Simulation summary

## wurtzite AlN with Y on 8.33% of the cation sites, (0001) film at +2% biaxial strain, one quasi-random Al44Y4N48 cell, uniform polarization reversal through the layered hexagonal structure
DFT-r2SCAN results
half the switched polarization along c: 117.0 μC cm⁻²